Calculated properties

We ran PET-OMAD-S (machine-learned potential) on In4SiS3 (P2/c, no. 13) and found that its ΔHf is -0.31 eV/atom. We ran GGA-PBEsol on Ac2CaO4 (I4/mmm, no. 139) and found that its ΔHf is -3.08 eV/atom.